DFT results

At the HSE06 level, Fe_Zn in zincblende SZn shows a FWHM at 300 K of the luminescence from electron capture by a centre of charge +1 of 0.34 eV.
At the r²SCAN with HSE06 band edges level, N_O in AlGaO3 (R32) (site 9e at 0.71 0 0.5) (remark: further charges may be stable) shows a FWHM at 300 K of the luminescence from electron capture by a centre of charge 0 of 0.76 eV.
According to r²SCAN with HSE06 band edges, S_O in As2O5 (P2_12_12_1) (site 4a at 0.21 0.22 0.25) has a FWHM at 300 K of the luminescence from electron capture by a centre of charge +1 of 0.63 eV.
According to r²SCAN with HSE06 band edges, Al_Zr in O8P2SrZr (P-1) (remark: further charges may be stable) has a FWHM at 300 K of the luminescence from electron capture by a centre of charge 0 of 0.86 eV.